Computed values

H2 on (2×1) Si0.5Ge0.5(100) with the dimer dangling bonds saturated by hydrogen, one H per dimer atom (associative (non-dissociative) adsorption at 0.82 nm⁻²) was studied in r2SCAN+rVV10 (remark: has an imaginary mode, so may not be a minimum; one random arrangement of the alloy), where its minimum nonbonded H(ads)···Ge(surf) distance equals 3.23 Å and its largest Δr(H–H) upon adsorption equals 0.003 Å.
H2 on an unpassivated Ge(100) wafer surface, p(2×2) with buckled dimers (associative (non-dissociative) adsorption at 0.78 nm⁻²) was studied in r2SCAN+rVV10, where its minimum nonbonded H(ads)···Ge(surf) distance equals 2.94 Å and its largest Δr(H–H) upon adsorption equals 0.005 Å.